DFT results

Pd5PbP (#123) by PBEsol -> DOS within ~0.2 eV of E_F 0.403 states/eV per atom, modulus of rigidity (Hill average) 47.18 GPa, E_Hill 129.5 GPa, second-order elastic constant C11 233.9 GPa, second-order elastic constant C12 175.4 GPa, second-order elastic constant C13 117.5 GPa